{"formula": "SiH₂Br₂(ads) → SiH₂Br(ads) + Br(ads) on C54-TiSi₂(131) (Si/Ti termination, a < b < c)", "xc": "optB88-vdW//rev-vdW-DF2", "remark": "the same calculation in rev-vdW-DF2 missed its lab check; it probably has a faster way to split", "transition-state energy referenced to the vapour-phase reactant [eV]": -1.88}